Computed values

Task: estimate the r²SCAN on r²SCAN+rVV10 geometries result for a surface Hf atom (bonded to 3 O and 4 F, and to O of the adsorbate; 2.1 Å below the adsorbate-free surface's top heavy atom) beside intact adsorbed MoO2Cl2 on fluorinated m-HfO2(-111) at a coverage of 18.3 F atoms nm⁻² (surface concentration Γ = 0.76 nm⁻²) (remark: the surface is metastable, as it has a lower form; a bond of the surface opens).
Answer: net Bader charge of the hafnium atom in the ground state 2.73 e and Q_Bader of Hf (final state, incl. core-hole charge) 2.92 e

Task: estimate the r²SCAN on r²SCAN+rVV10 geometries result for a Hf atom (in Cl3Hf; bonded to 3 Cl, and to O of the surface) of the adsorbed product of the step O-H* + HfCl4 → O-HfCl3* + HCl on Si0.5Ge0.5(100) passivated with OH on the Si end and H on the Ge end of every dimer, switching sides from one dimer to the next in the row (surface concentration Γ = 0.82 nm⁻²) (remark: one random arrangement of the alloy; the product may have lower forms).
Answer: net Bader charge of the hafnium atom in the ground state 2.39 e

Q: What does r²SCAN on r²SCAN+rVV10 geometries give for a Hf atom (in HHfI2S; bonded to S and 2 I, and to 2 O of the surface) of the adsorbed product of the step O-HfI3* + H2S → O-HfI2(SH)* + HI (earlier: HfI4 binds at O-H and loses I as HI) on SiO2(101) (α-cristobalite, single SiOH: 4.9 nm⁻²) (surface concentration Γ = 0.61 nm⁻²) (remark: the product may have lower forms)?
A: The net Bader charge of the hafnium atom in the ground state is 2.27 e, the Q_Bader of Hf (final state, incl. core-hole charge) is 2.16 e and the Bader electron gain ΔN of the adsorbate in response to core ionization (overestimates the transferred charge) is 0.27.

Q: What does r²SCAN on r²SCAN+rVV10 geometries give for a Hf atom (in C9H24HfN3; bonded to 3 N, and to Si of the surface) of the adsorbed product of the step Hf(NEtMe)4 → Hf(NEtMe)3* + NEtMe* on bare Si(100) p(2×2) surface with tilted dimers (surface concentration Γ = 0.85 nm⁻²) (remark: the product may have lower forms)?
A: The net Bader charge of the hafnium atom in the ground state is 2.09 e.

Q: What does r2SCAN give for the N-Si pair (N_O–Si_Hf) in ordered Hf0.5Zr0.5O2 (Pc, no. 7) (polar orthorhombic phase, Hf and Zr in alternate (001) planes, charge -1, on the O site with 2 Hf at 2.12 to 2.24 Å and 2 Zr at 2.15 to 2.26 Å, atom: Hf with 6 O at 2.03 to 2.29 Å and 1 N at 2.23 Å, 2.2 Å from the defect)?
A: The net Bader charge on Hf in the ground state is 2.63 e and the Δq_Bader(Hf) relative to the pristine bulk is -0.03 e.